BCl₃ (P6₃/m), under an applied pressure of 3 GPa | PBEsol+D3(BJ) | min. optical phonon freq. at Γ (imag. as negative) 70.42 cm⁻¹
PtSe2Br6 (P-1) | PET-OMat-S+D3(BJ) (machine-learned potential) | min. optical phonon freq. at Γ (imag. as negative) 31.63 cm⁻¹
Mg₃BN₃ (P6₃/mmc), [11̄00] axis strained uniaxially by +1.5% | r2SCAN | min. optical phonon freq. at Γ (imag. as negative) 50.56 cm⁻¹ | ⟨ε∞⟩ 3.843 | zero-frequency electronic refractive index (directional average) 1.960
NbVAl₆ (P4/mmm) | PET-MAD-S 1.6 (machine-learned potential) | min. optical phonon freq. at Γ (imag. as negative) 151.8 cm⁻¹
TiTaGaC (P3̄m1), biaxial ε∥ = +3%, (0001) plane | HSE06 | min. optical phonon freq. at Γ (imag. as negative) 78.47 cm⁻¹
CsTlInNbTe4 (I222) | PBEsol | min. optical phonon freq. at Γ (imag. as negative) 17.14 cm⁻¹
ordered PbSe₀.₅Te₀.₅ (P4/nmm), +2.4% biaxial (001) strain at constant perpendicular cell length | HSE06 | min. optical phonon freq. at Γ (imag. as negative) -62.24 cm⁻¹
monoclinic WO₃ (P2₁/c), [010] axis strained uniaxially by +3% | PET-MAD-S 1.6 (machine-learned potential) | min. optical phonon freq. at Γ (imag. as negative) -40.69 cm⁻¹
Au₂AgCu₂Sn (P4̄m2) | PBEsol | min. optical phonon freq. at Γ (imag. as negative) 55.51 cm⁻¹
ordered GaAsS₀.₅Te₂.₅ (R3m) | r²SCAN+rVV10 | min. optical phonon freq. at Γ (imag. as negative) -29.19 cm⁻¹
CsNa₂InCl₆ (R3) | r2SCAN | min. optical phonon freq. at Γ (imag. as negative) 28.04 cm⁻¹ | ⟨ε∞⟩ 2.622 | zero-frequency electronic refractive index (directional average) 1.619 | double refraction (ne − no) -0.011
HfTe (I4₁md), +6.75% [110]/[001] shear strain | PBEsol | min. optical phonon freq. at Γ (imag. as negative) 95.14 cm⁻¹
As₂Se₃ (P3̄m1) | rVV10 | min. optical phonon freq. at Γ (imag. as negative) 37.81 cm⁻¹
Cu2CdSiS2Te2 (C2), +2% uniaxial strain along [001], other dimensions held | r2SCAN | min. optical phonon freq. at Γ (imag. as negative) 53.24 cm⁻¹
chalcopyrite AgInSe2 (I-42d), -1.5% uniaxial strain along [110] | PET-OMAD-S (machine-learned potential) | min. optical phonon freq. at Γ (imag. as negative) 22.11 cm⁻¹
Sc₉Hf₂Zr (Immm), -2.25% strain along the [010] axis, no transverse cell relaxation | SevenNet-0 (machine-learned potential) | min. optical phonon freq. at Γ (imag. as negative) 50.59 cm⁻¹
KNa₂CdH₅ (Immm) | PBEsol | min. optical phonon freq. at Γ (imag. as negative) 65.72 cm⁻¹ | ⟨ε∞⟩ 4.341 | zero-frequency electronic refractive index (directional average) 2.083
WCu2Ag (P4/mmm) | PET-MAD-S 1.6 (machine-learned potential) | min. optical phonon freq. at Γ (imag. as negative) 89.73 cm⁻¹
InAl₅AsSb₅ (P3m1) | HISS | min. optical phonon freq. at Γ (imag. as negative) 34.40 cm⁻¹
Mn2Fe2Ni (I4mm) | SevenNet-0 (machine-learned potential) | min. optical phonon freq. at Γ (imag. as negative) 129.2 cm⁻¹
Co7Al (Fm-3m), +1.5% uniaxial strain along [001], other dimensions held | r2SCAN | min. optical phonon freq. at Γ (imag. as negative) 129.2 cm⁻¹
YCoF₆ (R3̄) | PBEsol | min. optical phonon freq. at Γ (imag. as negative) 44.85 cm⁻¹
CsInW2O8 (P-3m1) | r2SCAN | min. optical phonon freq. at Γ (imag. as negative) -36.15 cm⁻¹ | ⟨ε∞⟩ 2.695 | zero-frequency electronic refractive index (directional average) 1.642 | double refraction (ne − no) -0.035
MgO₂ (Pa3̄), biaxial ε∥ = -4.5%, (001) plane | HISS | min. optical phonon freq. at Γ (imag. as negative) 212.3 cm⁻¹
BaZnTiSe₄ (P4/nbm) | r2SCAN | min. optical phonon freq. at Γ (imag. as negative) 25.47 cm⁻¹ | ⟨ε∞⟩ 5.344 | zero-frequency electronic refractive index (directional average) 2.312 | double refraction (ne − no) 0.131
In₄AlP₄Bi (Imm2) | r2SCAN | min. optical phonon freq. at Γ (imag. as negative) 23.95 cm⁻¹
ordered MoS₀.₇₅Se₀.₂₅Te (P3m1), biaxial ε∥ = +1.6%, (0001) plane | r²SCAN+rVV10 | min. optical phonon freq. at Γ (imag. as negative) 15.55 cm⁻¹
ordered Hf₀.₅Ti₀.₅Ru (Fm3̄m), biaxial ε∥ = -1.2%, (001) plane | SevenNet-0 (machine-learned potential) | min. optical phonon freq. at Γ (imag. as negative) 81.77 cm⁻¹
Ta₂CdCl₆ (C2/m) | r²SCAN+D3(BJ) | min. optical phonon freq. at Γ (imag. as negative) 13.52 cm⁻¹
HfPtS4 (P-3m1), +1% biaxial strain in the (0001) plane | r²SCAN+D3(BJ) | min. optical phonon freq. at Γ (imag. as negative) 27.27 cm⁻¹
orthorhombic BaSi₂, [001] axis strained uniaxially by +1.5% | PBEsol | min. optical phonon freq. at Γ (imag. as negative) 54.29 cm⁻¹
CaSF (C2/m), in the BaSF lattice | HSE06 | min. optical phonon freq. at Γ (imag. as negative) -82.42 cm⁻¹